## the reaction CH4* → CH3* + H* on Mo(110) precovered with 5.3 CH3 per nm², 1.12 nm² cell
harmonic transition-state theory on optB88-vdW//rev-vdW-DF2 results
remark: the same calculation in rev-vdW-DF2 missed its lab check on clean surfaces' barriers; the barrier may be too high, as the path starts above the reactants' lowest state
log10 of the rate constant of the forward reaction in s⁻¹ at 200 °C: 0.8
log10 of the rate constant of the forward reaction in s⁻¹ at 300 °C: 2.4
log10 of the rate constant of the forward reaction in s⁻¹ at 400 °C: 3.6
300 °C reverse rate constant per site at unit coverages, log10(k/s⁻¹): 4.9
log10 of the reactive sticking probability at 300 °C, assuming no blocking by the layer: -8.7

## CF<sub>3</sub>CO(ads) → CF<sub>2</sub>CO(ads) + F(ads) on the Ru(0001) surface
harmonic transition-state theory on r2SCAN+rVV10//rev-vdW-DF2 results
remark: the same calculation in rev-vdW-DF2 missed its lab check on barriers
log10 of the rate constant of the forward reaction in s⁻¹ at 200 °C: 4.7
log10 of the rate constant of the forward reaction in s⁻¹ at 300 °C: 6.1
log10 of the rate constant of the forward reaction in s⁻¹ at 400 °C: 7.2
300 °C reverse rate constant per site at unit coverages, log10(k/s⁻¹): 0.6